Calculated properties

Q: What does DFT-PBE give for TiSnSr₂O₆ in No. 123 (at the lattice parameters of Ba₂SnTiO₆)?
A: The mean distance to the nearest neighbour is 2.188 Å and the mean distance from the Sr site to its 12 nearest neighbours is 2.908 Å.

Q: What does rev-vdW-DF2 give for WMoO6 in Pm (+1.5% shear strain between [100] and [010])?
A: The mean distance to the nearest neighbour is 1.787 Å, the shortest distance from W to its first shell of neighbours is 1.713 Å and the longest distance from W to its first shell of neighbours is 2.037 Å.

Q: What does DFT (r2SCAN) give for bixbyite Y₂O₃ (+2.4% (001) biaxial strain, out-of-plane dimension fixed)?
A: The mean distance to the nearest neighbour is 2.294 Å, the shortest distance from Y to its first shell of neighbours is 2.288 Å and the longest distance from Y to its first shell of neighbours is 2.363 Å.

Task: estimate the DFT-PBEsol result for SbBN₂ in No. 156 (at the lattice parameters of AlBN₂).
Answer: mean distance to the nearest neighbour 1.595 Å and mean distance from the Sb site to its 4 nearest neighbours 1.987 Å

Q: What does DFT-PBE give for rocksalt GaN (uniaxially strained by +1.6% along [111], zero transverse strain)?
A: The mean distance to the nearest neighbour is 2.146 Å, the shortest distance from N to its first shell of neighbours is 2.146 Å and the longest distance from N to its first shell of neighbours is 2.146 Å.

Task: estimate the DFT-PBEsol result for AlInScN₃ in No. 156 (+1% (0001) biaxial strain, out-of-plane dimension fixed).
Answer: mean distance to the nearest neighbour 2.186 Å, shortest distance from N to its first shell of neighbours 2.124 Å and longest distance from N to its first shell of neighbours 2.323 Å

Task: estimate the DFT-PBE result for ZnPbTe₂ in No. 156 (at the lattice parameters of PbCdTe₂).
Answer: mean distance to the nearest neighbour 2.882 Å and mean distance from the Zn site to its 4 nearest neighbours 2.802 Å

Task: estimate the DFT (r2SCAN) result for Zn2SeTe in R3m (+3% uniaxial strain along [0001], other dimensions held).
Answer: mean distance to the nearest neighbour 2.533 Å, shortest distance from Se to its first shell of neighbours 2.490 Å and longest distance from Se to its first shell of neighbours 2.536 Å

Task: estimate the DFT-PBE result for AlLu₂LaO₆ in No. 156 (at the lattice parameters of LaLu₂ScO₆).
Answer: mean distance to the nearest neighbour 2.154 Å and mean distance from the Al site to its 4 nearest neighbours 2.032 Å

Task: estimate the DFT-PBE result for ordered Ga₀.₂Al₀.₈P in No. 119 (+1% (001) biaxial strain, out-of-plane dimension fixed).
Answer: mean distance to the nearest neighbour 2.399 Å, shortest distance from Al to its first shell of neighbours 2.396 Å and longest distance from Al to its first shell of neighbours 2.400 Å

Q: What does DFT-PBEsol give for PdPtIr₂Si₄ in No. 6 (-3.6% (001) biaxial strain, out-of-plane dimension fixed)?
A: The mean distance to the nearest neighbour is 2.364 Å, the shortest distance from Pt to its first shell of neighbours is 2.368 Å and the longest distance from Pt to its first shell of neighbours is 2.915 Å.

Task: estimate the DFT-PBE result for PbGe3 in P3m1 (on the lattice of SnGe3).
Answer: mean distance to the nearest neighbour 2.533 Å and mean distance from the Pb site to its 4 nearest neighbours 2.670 Å

Q: What does DFT-PBE give for ZrHf₂SiO₈ in No. 115 (at the lattice parameters of Hf₂ZrTiO₈)?
A: The mean distance to the nearest neighbour is 2.009 Å and the mean distance from the Si site to its 4 nearest neighbours is 1.951 Å.

Task: estimate the DFT-PBE result for ordered In₀.₇₅Ga₀.₂₅Bi in No. 8 (at the lattice parameters of In₃GaSb₄).
Answer: mean distance to the nearest neighbour 2.789 Å and mean distance from the Bi site to its 4 nearest neighbours 2.831 Å

Task: estimate the DFT-PBEsol result for CrWO₆ in No. 123 (at the lattice parameters of WMoO₆).
Answer: mean distance to the nearest neighbour 1.881 Å and mean distance from the Cr site to its 6 nearest neighbours 1.882 Å

Q: What does r2SCAN+D3(BJ) give for Bi₂Y₂AsCl in No. 156 (at the lattice parameters of Y₂Bi₂PCl)?
A: The mean distance to the nearest neighbour is 2.946 Å and the mean distance from the As site to its 6 nearest neighbours is 2.844 Å.

Task: estimate the DFT-PBE result for InCoNb₂S₂ in No. 6 (+3% (001) biaxial strain, out-of-plane dimension fixed).
Answer: mean distance to the nearest neighbour 2.384 Å, shortest distance from In to its first shell of neighbours 2.618 Å and longest distance from In to its first shell of neighbours 2.950 Å

Task: estimate the DFT-PBE result for B2 AlNi in No. 221 (uniaxially strained by +2% along [111], zero transverse strain).
Answer: mean distance to the nearest neighbour 2.510 Å, shortest distance from Al to its first shell of neighbours 2.510 Å and longest distance from Al to its first shell of neighbours 2.555 Å

Q: What does DFT-PBEsol give for TiZr₂Sr₃O₉ in No. 65 ([010], [100] shear strain component = +2.25%)?
A: The mean distance to the nearest neighbour is 2.119 Å, the shortest distance from Ti to its first shell of neighbours is 1.913 Å and the longest distance from Ti to its first shell of neighbours is 2.023 Å.

Q: What does DFT-PBEsol give for VCsBr₃ in No. 194 (+3% (0001) biaxial strain, out-of-plane dimension fixed)?
A: The mean distance to the nearest neighbour is 2.859 Å, the shortest distance from V to its first shell of neighbours is 2.613 Å and the longest distance from V to its first shell of neighbours is 2.613 Å.

Task: estimate the DFT-PBEsol result for Ni₂BaAs₂ in No. 12 (+2.4% (001) biaxial strain, out-of-plane dimension fixed).
Answer: mean distance to the nearest neighbour 2.542 Å, shortest distance from Ba to its first shell of neighbours 3.421 Å and longest distance from Ba to its first shell of neighbours 4.211 Å

Task: estimate the DFT-PBE result for ordered PtGe₀.₅Si₀.₅ in No. 26 ([100], [001] shear strain component = +1.5%).
Answer: mean distance to the nearest neighbour 2.448 Å, shortest distance from Si to its first shell of neighbours 2.406 Å and longest distance from Si to its first shell of neighbours 3.006 Å

Q: What does DFT-PBEsol give for Hf4TiN5 in C2/m (+4.5% shear strain between [010] and [001])?
A: The mean distance to the nearest neighbour is 2.170 Å, the shortest distance from Hf to its first shell of neighbours is 2.172 Å and the longest distance from Hf to its first shell of neighbours is 2.283 Å.

Task: estimate the rev-vdW-DF2 result for SnPb₃O₄ in No. 6 (+2% (001) biaxial strain, out-of-plane dimension fixed).
Answer: mean distance to the nearest neighbour 2.214 Å, shortest distance from O to its first shell of neighbours 2.106 Å and longest distance from O to its first shell of neighbours 2.515 Å